rhombohedral PtCu2Al2 in #160 | r2SCAN meta-GGA | DOS within ~0.2 eV of EF: 0.374 states/eV per atom
NiY2SnS6 in P-6m2 | DFT (PBE) | DOS within ~0.2 eV of EF: 0.318 states/eV per atom
tetragonal CeZnCuO4 in #107, lattice fixed to that of CeCdCuO4 | LAK | DOS within ~0.2 eV of EF: 0.139 states/eV per atom
monoclinic SnHgZnO3 in #8, at p = 8 GPa | DFT (PBEsol) | DOS within ~0.2 eV of EF: 0.049 states/eV per atom